## orthorhombic Ga2 Mg1 N4 Sn1 (Pmn2_1)
r²SCAN results
mass density: 5.59 g/cc
energy relative to competing phases: 21 meV atom⁻¹
cohesive energy: 4.28 eV per atom

## orthorhombic Co1 Cs2 O3 (Cmce)
r²SCAN results
mass density: 4.76 g/cc
energy relative to competing phases: -29 meV atom⁻¹
cohesive energy: 3.89 eV per atom